Calculated properties

Q: What does PET-MAD-S 1.6+D3(BJ) (machine-learned potential) give for bromine on the sulfur site (site 4 of 4) in ordered W$_{0.25}$Mo$_{0.75}$S$_2$ [Pmm2, orthorhombic] (1 out of 16)?
A: The substitution energy is 1.00 eV.

Task: estimate the r²SCAN result for CdZnSSe [Pmc2$_1$, orthorhombic].
Answer: ΔH$_f$ -0.82 eV/atom

Q: What does GGA-PBEsol give for Sc6InGaN8 [Immm]?
A: The calculated bandgap is 0.50 eV.

Task: estimate the PBE0@PBE result for Zn6Te4SSe [P-4m2].
Answer: calculated bandgap 2.71 eV

Q: What does vdW-DF-cx give for a neutral carbon vacancy (next to 1 Si) in Pt$_2$Si$_3$C$_3$Sn$_2$ [P3m1, trigonal] (supercell size: 40 atoms)?
A: The D(E) averaged from about 0.4 eV below to about 0.4 eV above E$_F$ is 0.233 states/eV per atom.

Q: What does LDA give for a free-standing 2D crystal of Sn$_2$Ge$_2$SeTe$_3$ [Pm, monoclinic] (2L) (remark: doubtful)?
A: The VBM depth below vacuum is 4.00 eV.

Task: estimate the MACE-MPA-0 (machine-learned potential) result for a CoAl(100) slab [Pmmn, orthorhombic] (9.4 Å thick film).
Answer: surface energy γ 1.84 J/m^2

Q: What does GGA-PBE give for the (110) face of β-brass (CuZn) (12.4 Å thick film) (remark: doubtful)?
A: The D(E) averaged from about 0.2 eV below to about 0.2 eV above E$_F$ is 0.284 states/eV per atom.

Q: What does PET-OMat-S (machine-learned potential) give for K$_2$BiPb$_3$ [R-3m, rhombohedral]?
A: The Voigt–Reuss–Hill shear modulus is 8.29 GPa, the polycrystalline Young's modulus (Hill) is 22.50 GPa, the max. Γ phonon freq. (computed cell) is 117.1 cm^-1, the formation energy referenced to the Fd-3m phases of KBi$_2$ and KPb$_2$ is -27.38 meV per atom, the isotropic Poisson ratio (VRH) is 0.356 and the speed of sound (longitudinal, polycrystalline) is 2.336 km/s.

Task: estimate the GGA-PBEsol result for a TaVO$_4$(100) slab [Cmmm, orthorhombic] (9.8 Å thick film).
Answer: D(E) averaged from about 0.2 eV below to about 0.2 eV above E$_F$ 0.411 states/eV per atom and spin polarization around the Fermi energy 54.07 %

Q: What does PET-OMat-S (machine-learned potential) give for a Mg$_2$Hg$_2$ZnTe$_5$(010) slab [Cm, monoclinic] (4.5 Å thick film)?
A: The surface energy γ is 0.17 J/m^2.

Q: What does r²SCAN give for GaAl$_5$As$_6$ [Cm, monoclinic]?
A: The length of lattice vector a is 14.89 angstrom, the b lattice parameter is 4.006 angstrom, the cell length c is 9.561 angstrom and the angle between the a and c axes of the conventional cell is 105.8 degrees.

Q: What does r²SCAN give for a free-standing 2D crystal of ScGe$_2$SbSe$_5$ [P3m1, trigonal] (1L) (remark: doubtful)?
A: The EA is 4.08 eV.

Q: What does r²SCAN give for the (110) surface of orthorhombic tridymite (SiO2) [C2221] (13.2 Å film)?
A: The calculated bandgap is 2.11 eV.
Experimentally, bulk SiO2 (phase not stated) has a band gap of 9.0 eV (indirect).

Q: What does revPBE give for a (110)-cut slab of PtCdPb (~9 Å thick, outermost Cd replaced by Hg)?
A: The work function is 4.18 eV.

Q: What does GGA-PBEsol give for Te substituting for As in gray As [R-3m] (1 in 32)?
A: The substitution energy is 0.59 eV.

Q: What does HSE06@PBE give for Ba$_2$SrCaZr$_4$O$_{12}$ [I4/mmm, tetragonal]?
A: The calculated bandgap is 5.10 eV.

Task: estimate the r²SCAN result for a neutral In-on-Sc antisite (site 2 of 3) in Sc5InN6 [P2/m] (24-atom cell, from the pure elements).
Answer: defect formation enthalpy ΔH$_f$ 4.82 eV

Task: estimate the GGA-PBE result for a neutral In-on-P antisite (next to 3 Al and 1 In) in In3AlP2Sb2 [R3m] (32-atom cell, from the pure elements) (remark: doubtful: it includes the strain energy of another functional's geometry).
Answer: defect formation enthalpy ΔH$_f$ 1.99 eV

Task: estimate the PBE+D3(BJ) result for a free-standing 2D crystal of HfPt$_3$S$_3$Se$_5$ [Pm, monoclinic] (1L).
Answer: ΔH$_f$ -0.52 eV/atom

Task: estimate the PBE+D3(BJ) result for bromine on the sulfur site in CuBiSCl$_2$ [Cmcm, orthorhombic] (dopant: Br, 16.7%).
Answer: length of lattice vector a 4.201 angstrom, b lattice parameter 12.29 angstrom, cell length c 8.498 angstrom, doped-site bond distance d$_{avg}$, averaged over the 2 nearest neighbours 2.674 angstrom and lattice volume change on a per-atom basis 3.238 %

Q: What does GGA-PBE give for neutral boron at an interstitial site in W$_2$MoN$_3$ [R32, rhombohedral] (pure-element reservoirs, 24-atom supercell) (remark: doubtful: it includes the strain energy of another functional's geometry)?
A: The defect formation enthalpy ΔH$_f$ is 3.80 eV.

Q: What does SevenNet-0 (machine-learned potential) give for vanadium on the molybdenum site in W$_2$MoSi$_6$ [C222, orthorhombic] (1 out of 4)?
A: The substitution energy is -0.01 eV.

Task: estimate the r2SCAN+rVV10 result for ordered InSe$_{0.75}$S$_{0.25}$ [R3m, rhombohedral].
Answer: ΔH$_f$ -0.67 eV/atom